wurtzite aluminum nitride (P6₃mc), O incorporated on the N sublattice next to Ca incorporated on the Al sublattice, charge 0
functional: r2SCAN meta-GGA
remark: such values missed their lab check
mean initial-state N 1s binding energy shift from the pristine crystal for 2 atoms at 2.8 Å from the defect centre, 3rd highest in value of 3 inequivalent sets there: -0.97 eV
nitrogen 1s initial-state chemical shift in binding energy, referenced to the perfect lattice, for the atom with the 2nd highest value among 3 distinct kinds lying 2.8 Å from the centre of the defect: -0.71 eV
initial-state ΔEB(N 1s), defective minus perfect crystal, for a single atom 2.8 Å from the defect centre (highest signed value of 3 site types there): 0.49 eV
initial-state N 1s core-level shift (CLS) in binding energy vs. pristine bulk, mean over 2 atoms 3.2 Å from the defect centre: 0.29 eV
initial-state N 1s core-level shift (CLS) in binding energy vs. pristine bulk, mean over 2 atoms 3.5 Å from the defect centre: 0.17 eV
initial-state N 1s core-level shift (CLS) in binding energy vs. pristine bulk, mean over 2 atoms 3.8 Å from the defect centre: 0.09 eV

wurtzite gallium nitride, Be in an interstitial position next to Cd incorporated on the Ga sublattice, charge +1
functional: r2SCAN meta-GGA
remark: such values missed their lab check
defect-induced change in the 1s binding energy of one nitrogen atom 0.4 Å from the center of the defect (initial-state model, relative to the perfect crystal): 0.55 eV
initial-state N 1s core-level shift (CLS) in binding energy vs. pristine bulk, mean over 2 atoms 3.0 Å from the defect centre: 1.02 eV
defect-induced change in the 1s binding energy of one nitrogen atom 3.2 Å from the center of the defect (initial-state model, relative to the perfect crystal): -0.22 eV
defect-induced change in the 1s binding energy of one nitrogen atom 3.3 Å from the center of the defect (initial-state model, relative to the perfect crystal): 0.44 eV
initial-state N 1s core-level shift (CLS) in binding energy vs. pristine bulk, mean over 2 atoms 3.4 Å from the defect centre: -0.29 eV
defect-induced change in the 1s binding energy of one nitrogen atom 4.6 Å from the center of the defect (initial-state model, relative to the perfect crystal): 0.51 eV